With DFT-PBE, we obtain for a sheet of WReMoS3Se3 a theoretical band gap of 0.00 eV. Experiment gives the (10-10) surface of ZnO (P63mc) an electron affinity of 4.6 eV (single crystal, (10-10) face, sputtered and annealed, extrapolated to time zero after annealing, ARUPS). With DFT-PBE, we obtain for the (10-10) surface of wurtzite ZnO in P63mc (11.4 Å film) an electron affinity χ of 4.92 eV.